B solute at the Σ5(310)[001] STGB in bcc Mo (solute concentration at the boundary of 1 atom/0.78 nm²) was studied in RPBE (remark: the same calculation in r2SCAN missed its lab check), where its segregation energy from interstitial solution in bulk molybdenum to the energetically most favourable site (negative if bound) equals -3.13 eV.